Calculated properties

gas-phase formation of a rearranged NiPr₂⁺ ion via e⁻ + AlH(NiPr₂) → AlH + NiPr₂⁺ + 2e⁻ by CCSD(T)//ωB97X-D3(BJ) (remark: not checked against measurements) => minimum energy thermochemically required for the reaction at 0 K 7.11 eV
AlN, platinum replacing aluminum (PtAl), total magnetic moment 2 μB for q = +1 and 3 μB for q = 0 by HSE06 => (+1/0) donor level above the valence band 1.63 eV, (+1/0) donor level below the conduction band 3.97 eV
bare Mo(110), band of the Mo-C stretch of CH bonded to two C and Mo (mixed with the symmetric Mo-C stretch of CH bonded to two C and two Mo; one mode per cell) at the reacting site after the step C5H5* → C5H4* + H* (earlier: Cp is adsorbed alone), 1.1 nm² cell by r2SCAN+rVV10 (remark: not checked against measurements; the product may have lower forms) => integrated IR absorption intensity per cell, polarised along the surface normal 0.4 km/mol
bulk Ni [Fm-3m], etch reaction Ni(s) + 2 HCl(g) + CO(g) → NiCl2(CO)(g) + H2(g) by rev-vdW-DF2//r2SCAN+rVV10 (remark: not checked against measurements; another spin state is close in energy) => overall reaction energy per removed atom 0.57 eV
amorphous HfO₂ film on amorphous InGa₃Zn₂O₈, In atom (bonded to 4 O at 2.02 to 2.15 Å; 2.9 Å from the defect's centre; 2.5 Å into the amorphous InGa3Zn2O8 from the interface) at an O vacancy with added N (charge +4; spin moment 1 μB; at the interface) in a stack by PBEsol ΔSCF on HSE06 geometries (remark: atoms' shifts narrowly missed their lab check; one small model of the interface; the mean of any spin-split line; includes a wider rearrangement of the stack; atoms move off their sites) => ΔEB(In 3d) referenced to the average line position inside the a-InGa₃Zn₂O₈ layer without the defect 0.65 eV
HCl-induced splitting of YF₂(H₂O)-OY(OH)₂(H₂O) (Y₂O₃ model cluster) at its Y–O bond under aqueous conditions, explicit solvation by 3 extra waters, 1 molar etchant in preassociated form, bond from metal to entering group formed first by ωB97M-V/C-PCM//B3LYP-D4 (remark: this method missed its lab check; the change with temperature is unreliable; the metal has fewer neighbors than in many solids, so may react far more easily than its film; the metal may hold too few waters; ωB97M-V's barriers on metals are below measured ones; forms with a further bridge, which can be much lower, were left out) => per-bond log10 TST rate (rate in s⁻¹) for 1 M preassociated etchant at T = 80 °C 4.3
SiC [F4̄3m], one-dimensional strain normal to (100), laterally clamped by r2SCAN => volumetric strain at a tensile strain of 18% 18.0 %, volumetric strain at a tensile strain of 21% 21.0 %, volumetric strain at a tensile strain of 24% 24.0 %, volumetric strain at a tensile strain of 27% 27.0 %, volumetric strain at a tensile strain of 30% 30.0 %
reaction Co(EtCp)2* → Co(EtCp)* + (EtCp)* on Si-terminated CoSi2(111) precovered with 2.7 N(CH3)2 per nm², periodic surface cell of 1.49 square nanometres by RPBE//rev-vdW-DF2 => apparent activation barrier, referenced to the gas-phase reactant 3.53 eV